First-principles data

Cs₂TeBrClF₄ (P1̄)
functional: DFT (r2SCAN)
cell volume per atom: 28.1 Å³/atom

TiZnAl₂ (P4/mmm)
functional: DFT (r2SCAN)
cell volume per atom: 15.0 Å³/atom

Li₂CaMgAl₂N₄(1 1 1̄) (P2₁)
functional: DFT (r2SCAN)
E_surf: 1.36 J/m2

Li₂Ru₄Ga₂Al₃ (I4/mmm)
functional: r²SCAN+rVV10
cell volume per atom: 13.8 Å³/atom

PbTe₂₃S₁₂O₈₄ (P1)
functional: hybrid DFT (HSE06)
calculated band-gap energy: 4.57 eV

BaSr3HfTiO8 (Amm2), La on Sr's site
functional: r²SCAN, against HSE06's band edges
E_C − E_D of the dopant: 0.26 eV
ionisation energy of the defect's deepest level with respect to the closer band edge: 0.26 eV

Ti₃Au₂C₂Sb (R3m)
functional: DFT (r2SCAN)
shear elastic modulus: 61 GPa
E-modulus: 159 GPa

wurtzite CoO (P63mc)
functional: DFT (r2SCAN)
theoretical density: 5.40 g/cm³
energy of cohesion: 4.89 eV per atom
measured: CoO (Fm-3m): cohesive energy 911.8 kJ/mol (298.15 K, atomisation enthalpy at 298 K); CoO (halite, Fm-3m): density 6.45 g/cm³ (calculated from molar volume)